r2SCAN+D3(BJ) predicts that In3GaTe2SeS (Cm) has a lowest optical phonon at the zone centre (negative if imaginary) of 39.11 cm⁻¹.